DFT results

Q: What does HSE06 give for interstitial-type O defect near the boundary of non-crystalline HfO2 on non-crystalline In2O3 (site 0.0 Å deep on the a-HfO2 side of interface 1, coordination 1 Hf + 2 O for q = +2, 2 Hf + 1 In for q = -2) (remark: one site in one model; a metastable level; not converged with the cell's size; this method missed its lab check; includes rebonding)?
A: The vertical transition level relative to the a-In2O3 valence band maximum, q = -2 → -1 is 0.23 eV, the structural relaxation energy after vertical charging, q = -2 to q = -1 is 1.15 eV and the mass-weighted structural difference between the equilibrium geometries in charge states -1 and -2 is 9.8 amu^½ Å.